Calculated properties

With DFT (r2SCAN), we obtain for substitutional Y on the Sr site (Y(Sr)) in monoclinic AuBiO6Sr2 (C2/m) (1 in 10) a cell length a of 11.38 Å, a b of 5.604 Å, a lattice parameter c of 5.157 Å, an average of the 5 shortest interatomic distances from the doping site of 2.361 Å and a ΔV_atom/V_atom of -0.085 %.
With DFT (r2SCAN), we obtain for substitutional Mg on the Ag site (Mg(Ag)) in monoclinic Ag2CuFrSe2 (C2/m) (1 in 8) a cell length a of 9.497 Å, a b of 5.978 Å, a lattice parameter c of 7.196 Å, an average of the 6 shortest interatomic distances from the doping site of 2.784 Å and a ΔV_atom/V_atom of 1.122 %.
Calculations on substitutional Sb on the Se site (Sb(Se)) (next to 3 Zr) in trigonal PtSe2Te2Zr (P3m1) (1 in 8) with r²SCAN+D3(BJ) yield a cell length a of 3.884 Å, a lattice parameter c of 11.68 Å, an average of the 3 shortest interatomic distances from the doping site of 2.891 Å and a ΔV_atom/V_atom of -1.115 %.
Calculations on substitutional B on the Ge site (B(Ge)) (site 2 of 2) in trigonal germanium nitride (P31c) (1 in 12) with DFT (r2SCAN) yield a cell length a of 8.099 Å, a lattice parameter c of 5.843 Å, an average of the 4 shortest interatomic distances from the doping site of 1.609 Å and a ΔV_atom/V_atom of -4.011 %.
Calculations on Li substituting for Ge in Fe2CoGe (F-43m) (1 in 8) with DFT-PBEsol yield a cell length a of 5.609 Å, an average of the 8 shortest interatomic distances from the doping site of 2.432 Å and a ΔV_atom/V_atom of -0.968 %.
Calculations on substitutional Pb on the In site (Pb(In)) in tetragonal InLa4Te3 (I4/mmm) (1 in 4) with DFT (r2SCAN) yield a cell length a of 6.522 Å, a lattice parameter c of 13.09 Å, an average of the 6 shortest interatomic distances from the doping site of 3.270 Å and a ΔV_atom/V_atom of 0.200 %.
Calculations on substitutional Cu on the Au site (Cu(Au)) (8-fold site) in monoclinic Au8Ba3Sn3 (C2/m) (12.5% Cu) with DFT (r2SCAN) yield a cell length a of 17.61 Å, a b of 4.640 Å, a lattice parameter c of 10.17 Å, an average of the 8 shortest interatomic distances from the doping site of 2.893 Å and a ΔV_atom/V_atom of -1.183 %.
Calculations on substitutional Au on the Pt site (Au(Pt)) (site 1 of 4) in tetragonal GePt9Ti2 (P4/mmm) (1 in 18) with DFT (r2SCAN) yield a cell length a of 3.936 Å, a lattice parameter c of 11.81 Å, an average of the 12 shortest interatomic distances from the doping site of 2.823 Å and a ΔV_atom/V_atom of 0.737 %.